First-principles data

## Sc3P2S in Immm
DFT (r2SCAN) results
total magnetic moment per atom: 0.00 μB per atom